Within PBEsol, Fe_4 cluster adsorbed on Ti(0001) (lowest-energy flat-lying configuration) (remark: includes a change of the slab's own moment; the program warned about an electronic state; the slab's magnetism may be an artefact; its magnetic state differs between methods) is found to have a shortest intracluster Fe–Fe distance of 2.33 angstrom, a nearest-neighbour distance to surface Ti of 2.20 angstrom, a Hirshfeld-partitioned net spin moment on the supported cluster of 6.2 μB and an energy to detach the cluster from the support with its shape held frozen (positive if bound) of 13.74 eV.
Within PBEsol, the RuAl(110)-supported Fe_3 cluster (bare support) (lowest-energy flat-lying configuration) is found to have a shortest intracluster Fe–Fe distance of 2.38 angstrom, a nearest-neighbour distance to surface Ru of 2.34 angstrom, a cluster net charge from Bader analysis of -0.13 e, a Hirshfeld-partitioned net spin moment on the supported cluster of 9.1 μB and an energy to detach the cluster from the support with its shape held frozen (positive if bound) of 9.24 eV.
Within r2SCAN+rVV10, the NiAl(110)-supported Fe_3 cluster (bare support) (lowest-energy flat-lying configuration) is found to have a shortest intracluster Fe–Fe distance of 2.41 angstrom, a nearest-neighbour distance to surface Ni of 2.32 angstrom, a cluster net charge from Bader analysis of -0.17 e, a Hirshfeld-partitioned net spin moment on the supported cluster of 9.7 μB and an energy to detach the cluster from the support with its shape held frozen (positive if bound) of 7.15 eV.
Within r2SCAN+rVV10, the MgO(100)-supported Fe_2 cluster (bare support) (lowest-energy flat-lying configuration) is found to have a shortest intracluster Fe–Fe distance of 2.16 angstrom, a nearest-neighbour distance to surface O of 1.92 angstrom, a cluster net charge from Bader analysis of -0.15 e, a Hirshfeld-partitioned net spin moment on the supported cluster of 6.0 μB and an energy to detach the cluster from the support with its shape held frozen (positive if bound) of 2.14 eV.
a supported Fe5 cluster on the bare (101̄0) facet of ZnO in the wurtzite (B4) structure (most stable three-dimensional or standing geometry) was studied in r2SCAN+rVV10, where its shortest intracluster Fe–Fe distance equals 2.27 angstrom, its nearest-neighbour distance to surface O equals 1.98 angstrom, its cluster net charge from Bader analysis equals 1.33 e, its Hirshfeld-partitioned net spin moment on the supported cluster equals 15.2 μB and its energy to detach the cluster from the support with its shape held frozen (positive if bound) equals 6.07 eV.
Within r2SCAN+rVV10, a 3-atom Fe cluster on single-layer hexagonal BN (lowest-energy flat-lying configuration) is found to have a shortest intracluster Fe–Fe distance of 2.16 angstrom, a nearest-neighbour distance to surface N of 2.13 angstrom, a cluster net charge from Bader analysis of 0.49 e, a Hirshfeld-partitioned net spin moment on the supported cluster of 10.0 μB and an energy to detach the cluster from the support with its shape held frozen (positive if bound) of 0.95 eV.